BaAg2 intermetallic (P6/mmm), (10-11) facet
functional: DFT (r2SCAN)
surface formation energy: 0.52 J/m2